Simulation summary

Formula & Symmetry & System & Method & Remark & Surface energy [J/m^2] \\
\hline
AgMnSe2 & P-3m1 & (11-20) surface, 5.6 Å film & GGA-PBEsol & - & 0.60 \\
AgSnCrSe$_3$ & #63 & (110) slab, 10.8 Å thick film & vdW-DF2 & doubtful: it includes the strain energy of another functional's geometry & 0.36 \\
Ti$_4$TaAl$_5$ & #123 & (110) slab, 7.9 Å thick film & r²SCAN & - & 1.88 \\
WAgCu & #107 & (110) slab, 13.5 Å thick film & HSE & doubtful: it includes the strain energy of another functional's geometry & 1.85 \\
Pb7S5Se2 & P-1 & (010) surface, 8.5 Å film & WC & doubtful: it includes the strain energy of another functional's geometry & 0.56 \\
half-Heusler ZrIrAs & - & (110) slab, 4.3 Å thick film & SevenNet-l3i5 (machine-learned potential) & - & 1.40 \\
KAuBr$_3$ & #12 & (100) slab, 10.8 Å thick film & HISS & doubtful: it includes the strain energy of another functional's geometry & 0.12 \\
BaVSn$_2$F$_8$ & #2 & (110) slab, 10.4 Å thick film & SevenNet-l3i5 (machine-learned potential) & - & 0.15 \\